[B3LYP-D4/C-PCM] TS1 structure for attack of NH₃ on Si(OSiH₃)₃-OH (a molecular model of SiO₂) leading to Si–O cleavage in water, 3 further explicit waters, etchant at 1 mol/L, associative path; at this point: Si-N forms: Si–O distance to the leaving group = 1.634 angstrom, imaginary frequency magnitude = 100 1/cm, r(Si–N, forming) = 2.625 angstrom, attack angle relative to the bond to the leaving group = 81 deg
[r²SCAN + T-matrix and Boltzmann transport] bixbyite In₂O₃, As substitutional on O, charge state +1, off-center As, free-carrier scattering neglected, defect concentration 1×10²⁰ cm⁻³ (remark: this method missed its lab check on dopants that give free carriers; the defect's scattering is probably a little low): lattice thermal conductivity at 300 K with a boundary scattering length of 20 nm = 3.10 W m⁻¹ K⁻¹, lattice thermal conductivity at 300 K with a boundary scattering length of 100 nm = 4.63 W m⁻¹ K⁻¹, lattice thermal conductivity at 300 K with a boundary scattering length of 1000 nm = 7.46 W m⁻¹ K⁻¹
[r²SCAN+rVV10] α-cristobalite SiO2(101) with 4.9 single silanols per nm², band of the symmetric Si-O stretch of O bonded to C and Si (mixed with the motion of the slab's own bonds; the lower in wavenumber of 2 such; one mode per cell) at the reacting site after the step O-H* + SiPh(OMe)3 → O-SiPh(OMe)2* + MeOH, 1.6 nm² cell (remark: not checked against measurements; the product may have lower forms; less sure, as it couples to atoms that were held): infrared intensity per cell for polarization perpendicular to the surface = 0.2 km/mol
[DFT-r2SCAN] amorphous In-Ga-Zn-O (In:Ga:Zn = 1:3:2), 36 Ga atoms, defect-free, melt-quenched sample 2 (remark: not checked against measurements; a learned potential made the glass): initial-state Ga 1s core-level shift (CLS) from the mean binding energy of all Ga sites, averaged over the 31 with 4 O nearest neighbours = 0.00 eV, initial-state Ga 1s core-level shift (CLS) from the mean binding energy of all Ga sites, averaged over the 5 with 5 O nearest neighbours = 0.00 eV